DFT results

Task: estimate the r²SCAN result for BaLa2Sc2Si2S in P4/mmm.
Answer: magnetic moment per atom 0.23 μB per atom

Q: What does r2SCAN+rVV10 give for ScIn22MoSe30S6 in Cm?
A: The magnetic moment per atom is 0.00 μB per atom.

Q: What does r²SCAN give for Cu6AuO8 in P2/m (remark: the magnetic order is undecided)?
A: The magnetic moment per atom is 0.00 μB per atom.

Q: What does r2SCAN+rVV10 give for Ag5AuSc2Sb4S12 in P-1?
A: The magnetic moment per atom is 0.00 μB per atom.

Task: estimate the r2SCAN+rVV10 result for RhGeTe in P2_1/c.
Answer: magnetic moment per atom 0.00 μB per atom

Task: estimate the r²SCAN result for Ba2BiZnO6 in Fm-3m.
Answer: magnetic moment per atom 0.10 μB per atom

Q: What does r2SCAN+rVV10 give for CaPt(CN)4 in I4/m?
A: The magnetic moment per atom is 0.00 μB per atom.

Q: What does r²SCAN give for Ni6B5 in Cmcm?
A: The magnetic moment per atom is 0.00 μB per atom.